crystal & space group & system & method & result \\
\hline
Ba2MgBi2 & Cmc21, No. 36 & - & PBEsol & lowest zone-center optical phonon frequency (negative if imaginary) 40.18 1/cm \\
BeCu2Br4 & I-42m, No. 121 & selenium substitutional on bromine, 1 in 20 & PBEsol & total magnetic moment per cell 0.914 Bohr magnetons; max. atomic spin moment ms 0.163 Bohr magnetons \\